First-principles data

LaAuSn (F-43m), (110) surface plane, 7.3 Å thick | r²SCAN+D3(BJ) | theoretical band gap 0.00 eV
Na<sub>2</sub>LiRhH<sub>6</sub> (P-3m1), Ca substituting for Na (Ca<sub>Na</sub>), substituted fraction x = 1/6 | GGA-PBEsol (remark: doubtful) | net spin moment of the cell 0.099 μB | largest spin moment on one atom 0.008 μB